{"formula": "Mo2YCaO6", "sg": "Pm, no. 6", "xc": "r2SCAN+U shifted to the HSE06 gap", "refractive index n for 589 nm light polarised at 10° to the c axis": 1.98, "refractive index at 589 nm for light polarized along b": 2.23, "n (λ = 589 nm, E nearly ⊥ bc)": 2.66}